Compound  Space group  Case  experiment  Functional  Remark  Result
A-type Y2O3  P-3m1  (11-20) surface, 5.5 Å film  -  HSE06@PBE  -  ionization energy 5.10 eV
WSeS (tungsten sulfoselenide)  -  nanosheet  -  r2SCAN  doubtful: it includes the strain energy of another functional's geometry  energy of mixing from WSe2 and WS2 as such sheets -0.671 meV/atom
Ti8C5  R-3m  N substituting for C (site 3 of 3), 1 in 10  -  SevenNet-l3i5 (machine-learned potential)  -  substitution energy -1.61 eV
Zr<sub>3</sub>CN<sub>2</sub>  P-1, triclinic  O<sub>N</sub> (site 1 of 3), 1/8 substitution  -  PBEsol  -  density of states within about 0.4 eV of the Fermi level 0.286 states/eV per atom
Cd3ZnS2Te2  Cmm2  neutral Cd vacancy (site 1 of 2), 32-atom cell, from the pure elements  -  r2SCAN+D3(BJ)-ATM+SOC  doubtful: it includes the strain energy of another functional's geometry  formation energy 2.73 eV
D011 nickel trialuminide (010)  -  3.7 Å thick layer  -  r2SCAN  -  work function 4.21 eV
rock-salt RbCl  Fm-3m  (001) surface, 19.6 Å film  -  PBEsol  -  mean distance to the nearest neighbour 3.256 Å; distance between the film's outermost nuclei 16.35 Å; shortest distance between two atoms 3.239 Å
HfSSe  P-6m2  neutral Hf vacancy (next to 6 Se), 24-atom cell, from the pure elements  -  PBE  doubtful: it includes the strain energy of another functional's geometry  formation energy 5.08 eV
Sc<sub>4</sub>InN<sub>5</sub>  C2/m, monoclinic  -  -  r2SCAN+D3(BJ)  -  volume 11.5 Å³ per atom
CdZnGe<sub>2</sub>O<sub>6</sub>  R3, rhombohedral  -  -  PBE  -  formation energy -1.46 eV per atom
Sb2Te3  R-3m  under -1% of biaxial strain in the (0001) plane  unstrained Sb2Te3 (tetradymite, R-3m): a = 4.25, c = 30.3 Å (298 K)  PBE+D3(BJ)  -  lattice constant a 4.229 Å; lattice constant c 30.19 Å
CaF2-type cobalt disilicide  -  neutral Vac<sub>Co</sub>, 24-atom host supercell, Si-rich regime  -  SevenNet-0 (machine-learned potential)  -  formation energy 0.48 eV